## LaAgSeTe [P21/c]
SevenNet-0+D3(BJ) (machine-learned potential) results
B0: 61 GPa

## iron chromium silicide FeCrSi₂ [P2₁, monoclinic], -1.5% uniaxial strain parallel to [100]
GGA-PBEsol results
mean atomic volume: 11.2 Å³/atom

## scandium germanide ScGe [Cmcm, orthorhombic], +1% isotropic strain within the (100) plane
BLYP results
electronic DOS in a window of about ±0.2 eV centered on the Fermi energy: 0.535 states/eV per atom
mean magnitude of the group velocity on the Fermi surface: 4.095 10⁵ m/s

## InGaPAs [P3m1], at 1 GPa
GGA-PBEsol results
softest optical mode frequency at q = 0 (negative if unstable): 47.30 cm⁻¹

## Fe₂Co₂MnNi intermetallic [P4/mmm, tetragonal], constrained to the Fe₂Co₂PtNi lattice
GGA-PBE results
magnetization M: 2.22 μB per atom

## cubic perovskite BaCrO3 [Pm-3m]
r²SCAN results
remark: not the ground state
single-crystal elastic constant C44: 137.2 GPa
maximum atom-resolved spin moment: 2.106 Bohr magnetons
ν_VRH: 0.302
aggregate compressional wave velocity VP: 6.657 km/s
transverse sound velocity vt of the polycrystalline aggregate: 3.547 km/s
Debye temperature derived from elastic moduli: 514.5 K

## Cu₃In₅ intermetallic [Pm, monoclinic]
GGA-PBEsol results
unit-cell parameter a: 5.895 Å
lattice parameter b: 3.330 Å
lattice parameter c: 8.157 Å
ρ: 8.044 g/cm^3
nearest-neighbor distance averaged over all atoms: 2.628 Å
lattice angle β of the conventional cell: 99.62 deg

## HgZnSeTe [R3m, rhombohedral], -2% uniaxial strain parallel to [0001]
MACE-MPA-0 (machine-learned potential) results
softest optical mode frequency at q = 0 (negative if unstable): 26.77 cm⁻¹

## Au7GeSi [P3m1]
GGA-PBE results
E_form: 0.09 eV per atom

## SnCd₂Se₂Te [P3m1, trigonal], at 1.5 GPa
GGA-PBEsol results
mean atomic volume: 24.5 Å³/atom

## scandium aluminum nitride Sc₂AlN₃ [P3̄m1, trigonal]
GGA-PBEsol results
remark: without LO-TO splitting
top zone-centre optical mode: 699 cm⁻¹

## Ru3CoNi4 [P2/m]
SevenNet-l3i5 (machine-learned potential) results
mean atomic volume: 12.0 Å³/atom

## Ag₄PdNiSn₂ intermetallic [P4̄m2, tetragonal]
GGA-PBE results
computed band gap: 0.00 eV

## Ti₂Ga intermetallic [P6₃/mmc, hexagonal], at 7.5 GPa
r²SCAN results
remark: without LO-TO splitting
top zone-centre optical mode: 325 cm⁻¹

## ordered Ge₀.₂₅Si₀.₇₅ [Pmma, orthorhombic]
GGA-PBE results
computed band gap: 0.49 eV

## vanadium niobium carbide VNbC₂ [P4/mmm, tetragonal]
GGA-PBE results
mean atomic volume: 10.3 Å³/atom